Calculated properties

gas-phase abstraction Ru(p-cymene)(trimethylenemethane) + CH3 → Ru(cyclo[C(CH(CH2)(CH3))CHCHC(CH3)CHCH])(trimethylenemethane) + CH4, cymene: p-cymene, tmm: trimethylenemethane; transition-state theory with Eckart tunneling on PW6B95-D3(BJ)//ωB97X-D3(BJ) (remark: not checked against measurements); log10 k at 100 °C (high-pressure limit, k in cm³ molecule⁻¹ s⁻¹) -18.7; log10 k at 200 °C (high-pressure limit, k in cm³ molecule⁻¹ s⁻¹) -17.7; log10 k at 300 °C (high-pressure limit, k in cm³ molecule⁻¹ s⁻¹) -17.0; log10 k at 400 °C (high-pressure limit, k in cm³ molecule⁻¹ s⁻¹) -16.5
the gas-phase ligand exchange WH2Cl4 + SiH4 → WH3Cl3 + SiH3Cl; transition-state theory with Eckart tunneling on r2SCAN-D4//ωB97X-D3(BJ) (remark: not checked against measurements; a lower saddle may exist); log10 k at 100 °C (high-pressure limit, k in cm³ molecule⁻¹ s⁻¹) -19.4; log10 k at 200 °C (high-pressure limit, k in cm³ molecule⁻¹ s⁻¹) -18.2; log10 k at 300 °C (high-pressure limit, k in cm³ molecule⁻¹ s⁻¹) -17.5; log10 k at 400 °C (high-pressure limit, k in cm³ molecule⁻¹ s⁻¹) -16.9
the gas-phase abstraction Co(tmeda)Cl2 + NH2 → Co(CH3N(CH3)CH2CHN(CH3)CH3)Cl2 + NH3, tmeda: tetramethylethylenediamine; transition-state theory with Eckart tunneling on PBE0-D3(BJ)//ωB97X-D3(BJ) (remark: not checked against measurements; spin-contaminated); log10 k at 100 °C (high-pressure limit, k in cm³ molecule⁻¹ s⁻¹) -11.0; log10 k at 200 °C (high-pressure limit, k in cm³ molecule⁻¹ s⁻¹) -11.6; log10 k at 300 °C (high-pressure limit, k in cm³ molecule⁻¹ s⁻¹) -11.9; log10 k at 400 °C (high-pressure limit, k in cm³ molecule⁻¹ s⁻¹) -12.1
vapor-phase oxidative addition (OA) step RuCl2(CO)2 + HI → RuHCl2I(CO)2; transition-state theory with Eckart tunneling on CCSD(T)//ωB97X-D3(BJ) (remark: the same calculation in ωB97M-V missed its lab check on rates; one step's saddle wasn't found in DFT; may be far slower at low pressure; its basis overbinds saddles with such heavy atoms, so the barrier is probably too low); log10 k at 100 °C (high-pressure limit, k in cm³ molecule⁻¹ s⁻¹) -21.0; log10 k at 200 °C (high-pressure limit, k in cm³ molecule⁻¹ s⁻¹) -19.3; log10 k at 300 °C (high-pressure limit, k in cm³ molecule⁻¹ s⁻¹) -18.2; log10 k at 400 °C (high-pressure limit, k in cm³ molecule⁻¹ s⁻¹) -17.3